Computed values

(110) face of silicon with one hydrogen atom chemisorbed on each outermost atom, band of the umbrella of CH3 bonded to Si (3 modes per cell) at the reacting site after the step Si-H* + SiMe3(NMe2) → Si-SiMe3* + HNMe2, 1.3 nm² surface cell by rev-vdW-DF2 (remark: the product may have lower forms) => mean harmonic wavenumber weighted by IR intensity 1229 cm-1
hydroxylated (101) face of α-cristobalite SiO2 with 4.9 OH nm⁻² present as single silanols, band of the O-H stretch of hydrogen-bonded OH bonded to Si (2 modes per cell) at the reacting site before the step Hf-O-H* + ZrCl4 → Hf-O-ZrCl3* + HCl (earlier: HfCl4 binds at O-H and loses Cl as HCl, then H2O replaces the grafted group's Cl with OH, releasing HCl (three times)), 1.6 nm² surface cell by r²SCAN+rVV10 (remark: such values missed their lab check in r2SCAN+rVV10) => mean harmonic wavenumber weighted by IR intensity 3338 cm-1, harmonic wavenumber with deuterium substituted for hydrogen 2438 cm-1